First-principles data

formula	space group	system	method	remark	result	observed
ZnAgMg	P-6m2, #187	-	WC	-	density of states within about 0.2 eV of the Fermi level 0.276 states/eV per atom; mean Fermi velocity 10.46 10⁵ m/s	-
Ti3HfC3N	Amm2	on the lattice of Ti3NbC3N	DFT-PBEsol	-	density of states within about 0.2 eV of the Fermi level 0.226 states/eV per atom	-
In3As2S	P-3m1, #164	-	PBEsol+SOC	-	density of states within about 0.2 eV of the Fermi level 0.273 states/eV per atom	-
TiZrSi2	Amm2, #38	-	rev-vdW-DF2	-	density of states within about 0.2 eV of the Fermi level 0.331 states/eV per atom; mean Fermi velocity 3.700 10⁵ m/s	-
InTa3	P4/mmm, #123	(100)-plane biaxial strain: -1.2%	DFT-PBEsol	-	density of states within about 0.2 eV of the Fermi level 0.579 states/eV per atom; mean Fermi velocity 3.546 10⁵ m/s; energy relative to the unstrained cell 3.846 meV/atom; mean in-plane stress, positive in tension -2.570 GPa	-
Sc3Te2Se	P-3m1, #164	ε_[0001] = -1.5%, uniaxial	rev-vdW-DF2	-	density of states within about 0.2 eV of the Fermi level 0.766 states/eV per atom; energy relative to the unstrained cell 0.895 meV/atom; uniaxial stress, positive in tension -0.790 GPa	-
TiPtGe	P-6m2	-	DFT-HSE06	-	density of states within about 0.2 eV of the Fermi level 0.245 states/eV per atom; mean Fermi velocity 2.911 10⁵ m/s	-
B2 MnPd	Pm-3m	-2% biaxial strain in the (110) plane	r²SCAN+rVV10	not the ground state	density of states within about 0.2 eV of the Fermi level 0.455 states/eV per atom; spin polarisation near the Fermi level -40.42 %; largest spin moment on one atom 4.204 μB	unstrained MnPd (P4/mmm): ordered moment = 4.4 μB (for Mn, neutron diffraction)